Computed values

r2SCAN gives SnGeF6 (space group C2/m) a cell volume per atom of 13.2 A^3/atom. r2SCAN+U predicts that MgV3(P2O7)2 (space group P21/c) has a cell volume per atom of 10.9 A^3/atom.